DFT results

Zn3In2O6 [R3m] by r2SCAN => maximum Pockels coefficient r_max 7.04 pm/V, maximum electro-optic figure of merit n³r 65.1 pm/V, maximum n³r/ε with ε along the applied field 3.50 pm/V
NH4Be2(BO3)F2 [R3] by r²SCAN+rVV10 => first moment of the normalized nitrogen partial phonon density of states 643 1/cm, first moment of the normalized hydrogen partial phonon density of states 1749 1/cm, first moment of the normalized beryllium partial phonon density of states 705 1/cm, first moment of the normalized boron partial phonon density of states 936 1/cm, first moment of the normalized oxygen partial phonon density of states 572 1/cm, first moment of the normalized fluorine partial phonon density of states 283 1/cm
Sr3In2As4 [C2/c] by r²SCAN+rVV10 => 1D u_rms(Sr) at 298 K 0.120 angstrom, 1D u_rms(In) at 298 K 0.101 angstrom, 1D u_rms(As) at 298 K 0.104 angstrom
DyCuS2 [Pnma] by r2SCAN => root-mean-square displacement of sulfur atoms along a at 298 K 0.093 angstrom, rms vibrational amplitude of S in the b direction at 298 K 0.090 angstrom, r.m.s. amplitude of thermal vibration of S along the c-axis at T = 298 K 0.094 angstrom
delafossite LuAgO2, at 600 kelvin by r2SCAN => lattice heat conductivity 5.0 W/mK, monoisotopic lattice thermal conductivity 5.0 W/mK, κL at 100 nm grain size 3.8 W/mK, lattice thermal diffusivity (D_lat) 2.0 mm²/s, heat capacity at constant volume (Cv) 2.53 MJ/(m³ K), heat-capacity-weighted mean anharmonic linewidth relative to frequency (%) 6.3
antifluorite Li2S by r2SCAN => specific heat capacity at constant volume cV (T = 298 K) 1.36 J/g·K
fergusonite LaNbO4, n-type conduction by r²SCAN + spin-orbit coupling => thermoelectric power (TEP) at 900 K with doping of 1e+18 per cubic centimetre -798 μV K⁻¹, thermoelectric power (TEP) at 900 K with doping of 1e+19 per cubic centimetre -600 μV K⁻¹, thermoelectric power (TEP) at 900 K with doping of 1e+20 per cubic centimetre -402 μV K⁻¹, thermoelectric power (TEP) at 900 K with doping of 1e+21 per cubic centimetre -207 μV K⁻¹
ZrCr2 [Cmcm] by r2SCAN (remark: without LO-TO splitting) => highest-frequency Γ mode without LO–TO splitting 311 1/cm
LiMoRuGa [F-43m] by r2SCAN => first moment of the normalized lithium partial phonon density of states 436 1/cm, first moment of the normalized molybdenum partial phonon density of states 193 1/cm, first moment of the normalized ruthenium partial phonon density of states 188 1/cm, first moment of the normalized gallium partial phonon density of states 178 1/cm
BaCaSi [P4/nmm], at 600 kelvin by r2SCAN => median mean free path (MFP) of heat-conducting phonons 3.0 nm, median group velocity of heat-carrying phonons 2.0 km s⁻¹, κ-weighted median phonon relaxation time 1.9 ps
InSbS [C2/m], at 300 kelvin by r²SCAN+rVV10 => a-axis phonon thermal conductivity κph 1.7 W/mK, lattice thermal conductivity along the b axis 9.8 W/mK, lattice part of the thermal conductivity along c 2.8 W/mK
Ba3WO6 [R-3], at 600 kelvin by r2SCAN => median mean free path (MFP) of heat-conducting phonons 21 nm, median group velocity of heat-carrying phonons 2.0 km s⁻¹, κ-weighted median phonon relaxation time 8.8 ps